At the transition-state theory with Eckart tunneling on r2SCAN-D4//ωB97X-D3(BJ) level, the gas-phase ligand exchange NbCp(CO)4 + Al(CH3)3 → Nb(CH3)(CO)4 + Al(CH3)2Cp (remark: not checked against measurements; part of the path wasn't followed, so the barrier may be higher) shows a log10 of the rate constant in cm³ molecule⁻¹ s⁻¹ (100 °C, high-pressure limit) of -40.8, a log10 of the rate constant in cm³ molecule⁻¹ s⁻¹ (200 °C, high-pressure limit) of -34.1, a log10 of the rate constant in cm³ molecule⁻¹ s⁻¹ (300 °C, high-pressure limit) of -30.7 and a log10 of the rate constant in cm³ molecule⁻¹ s⁻¹ (400 °C, high-pressure limit) of -28.5.